DFT results

- interstitial H atom near the interface of a SiO₂ layer on Si(110), depth 0.0 Å in Si (interface 2), bonded to 1 O in charge state +1 and to 1 Si in charge state -1: HSE06 (remark: one site in one model; one charge is only metastable; its depth differs with its charge; this method missed its lab check; includes rebonding) vertical level above valence band of Si (charge 0 to +1) -0.12 eV, relaxation energy after the vertical transition (charge 0 to +1) 1.27 eV, mass-weighted displacement ΔQ between the charge states (+1/0) 6.0 amu^½ Å
- a Si vacancy near the interface of Si4O5N2 on Si(001), 1.8 Å into the Si from interface 2, at a site bonded to 4 Si: HSE06 (remark: one site in one model; one charge is only metastable; includes a wider rearrangement of the stack; not converged with the cell's size; this method missed its lab check) vertical level above valence band of Si (charge -1 to -2) 1.37 eV, relaxation energy after the vertical transition (charge -1 to -2) 0.12 eV, vertical level above valence band of Si (charge -2 to -1) 1.05 eV, relaxation energy after the vertical transition (charge -2 to -1) 0.20 eV, mass-weighted displacement ΔQ between the charge states (-1/-2) 2.0 amu^½ Å
- an O vacancy near the interface of HfO2/SiO2 on Si(110), 1.5 Å into the amorphous HfO2 from interface 2, the first interface of SiO2 with HfO2, at a site bonded to 3 Hf: HSE06 (remark: one site in one model; a lower structure may be missing; this method missed its lab check) vertical level above valence band of Si (charge +2 to +1) 1.71 eV, relaxation energy after the vertical transition (charge +2 to +1) 1.49 eV, mass-weighted displacement ΔQ between the charge states (+2/+1) 6.8 amu^½ Å
- oxygen vacancy near the HfO₂/Si(001) interface, within the amorphous HfO₂ layer, 2.7 Å from its boundary with the upper (001) face of Si (interface 1), bonded neighbors of the site: 3 Hf: HSE06 (remark: one site in one model; one charge is only metastable; this method missed its lab check; includes rebonding) vertical level above valence band of Si (charge 0 to +1) 0.29 eV, relaxation energy after the vertical transition (charge 0 to +1) 0.99 eV, mass-weighted displacement ΔQ between the charge states (+1/0) 15.0 amu^½ Å
- Si DB backed by three Si atoms near the Si(001)/Al₂O₃ interface, interface 2 (lower Si(001) face in contact with Al₂O₃), 0.6 Å into the Si: HSE06 (remark: one site in one model; this method failed its lab check) vertical level above valence band of Si (charge 0 to -1) 1.15 eV, relaxation energy after the vertical transition (charge 0 to -1) 0.39 eV, vertical level above valence band of Si (charge -1 to 0) 0.27 eV, relaxation energy after the vertical transition (charge -1 to 0) 0.49 eV, mass-weighted displacement ΔQ between the charge states (0/-1) 3.2 amu^½ Å
- interstitial H atom near the interface of a Si₃N₄ layer on Si(001), 0.3 Å into the Si from interface 2, bonded to 1 N at charge +1, bonded to 1 N at charge -1: HSE06 (remark: one site in one model; one charge is only metastable; the H stays a proton, with its electrons on the stack's own atoms; this method missed its lab check) vertical level above valence band of Si (charge -1 to 0) 0.30 eV, relaxation energy after the vertical transition (charge -1 to 0) 0.89 eV, mass-weighted displacement ΔQ between the charge states (0/-1) 2.8 amu^½ Å